SevenNet-0 (machine-learned potential) predicts that CaLa2Se3 (P-3m1) (remark: without LO-TO splitting) has a highest-frequency Γ mode without LO–TO splitting of 172 cm-1. PBEsol predicts that AgRh5 (Cmmm, no. 65) (remark: without LO-TO splitting) has a highest-frequency Γ mode without LO–TO splitting of 236 cm-1. BEEF-vdW gives HfCdMg2 (P4/mmm) (remark: without LO-TO splitting) a highest-frequency Γ mode without LO–TO splitting of 265 cm-1. GAM predicts that AuBe5-type Ni5U (+3% biaxial strain in the (001) plane) (remark: without LO-TO splitting) has a highest-frequency Γ mode without LO–TO splitting of 359 cm-1.